Computed values

Within r²SCAN, Al6HfTa (101) [P4/mmm] is found to have a surface energy of 1.9 J/m2. NTiV2 (130) [C2221] was studied in r²SCAN, where its surface energy equals 2.9 J/m2. HfN4Ta2 (131) [Cmcm] was studied in r²SCAN, where its surface energy equals 1.8 J/m2. Within r²SCAN, hexagonal antiperovskite Ba3BiN (11-20) is found to have a surface energy of 0.6 J/m2. The (001) surface of Ti2WHg [P4/mmm] was studied in r²SCAN, where its surface energy equals 1.5 J/m2. Ca2F6Mn (01-12) [P-3m1] was studied in r2SCAN+U, where its surface energy equals 0.6 J/m2. Within r²SCAN, Au7Ba12Sr (3-1-21) [R-3] is found to have a surface energy of 0.4 J/m2. Within r2SCAN+rVV10, Cu2GaSc3 (01-14) [P-3m1] is found to have a surface energy of 1.6 J/m2. Within r2SCAN+rVV10, B2Cd3O6 (101) [P-1] is found to have a surface energy of 0.8 J/m2. BiK3Te3 (201) [P213] was studied in r2SCAN+rVV10, where its surface energy equals 0.3 J/m2. Ag7Ga8LiO16 (100) [P1] was studied in r²SCAN, where its surface energy equals 1.0 J/m2. Within r²SCAN, CaPtZn2 (010) [Pnma] is found to have a surface energy of 1.0 J/m2. Within r2SCAN+rVV10, IPtSb (100) [P42/mmc] is found to have a surface energy of 0.4 J/m2. PuNi3-type Ni3Pr (10-11) was studied in r²SCAN, where its surface energy equals 1.6 J/m2. Within r²SCAN, Ni7Ta (10-11) [P-6m2] is found to have a surface energy of 2.6 J/m2. Within r²SCAN, CaBe2Ge2-type Ni2P2Th (101) (non-spin-polarized) is found to have a surface energy of 1.4 J/m2. Within r²SCAN, CsO8P2Ta (001) [C2/m] (remark: may be polar) is found to have a surface energy of 1.1 J/m2. Within r²SCAN, the (20-21) surface of ThNiAl [P-62m] (no spin) is found to have a surface energy of 1.5 J/m2. Within r²SCAN, the (111) surface of AlWCl8 [Cmcm] is found to have a surface energy of 0.0 J/m2. Within r²SCAN, the (100) surface of NaAg7Ta4Nb4O24 [I4mm] (remark: may be polar) is found to have a surface energy of 1.1 J/m2. Within r2SCAN+rVV10, the (010) surface of CaNb2O6 [Pbcn] is found to have a surface energy of 1.1 J/m2. Within r²SCAN, the (10-12) surface of La12Ag3InGe4S28 [P3] (remark: perhaps lowered by a distortion) is found to have a surface energy of 0.6 J/m2. Within r²SCAN, Al10O16Zn (20-1) [Cm] is found to have a surface energy of 1.5 J/m2. Cd2OTi4 (001) [C2/m] was studied in r²SCAN, where its surface energy equals 1.3 J/m2. Within LDA, AlCCr2 MAX phase (10-10) [P63/mmc] (non-spin-polarized) is found to have a surface energy of 2.5 J/m2. Within r²SCAN, the (100) surface of CuCr2Se4 [Fd-3m] is found to have a surface energy of 0.7 J/m2. MnMoV4 (103) [P4/mmm] was studied in r²SCAN, where its surface energy equals 2.6 J/m2. Within r²SCAN, the (010) surface of Mg4Al3Os(HPO4)4(PO4)4·8H2O [P1] (remark: perhaps lowered by a distortion) is found to have a surface energy of 0.7 J/m2. CoTe (20-21) [P63/mmc] was studied in r2SCAN+rVV10, where its surface energy equals 0.8 J/m2. Within r²SCAN, Cu7N16P8Sr (101) [I-4] is found to have a surface energy of 0.4 J/m2. AgPd3S4 (100) [P42/m] was studied in r²SCAN, where its surface energy equals 0.8 J/m2. AgInMg2S4 (010) [Cm] was studied in r²SCAN, where its surface energy equals 0.5 J/m2.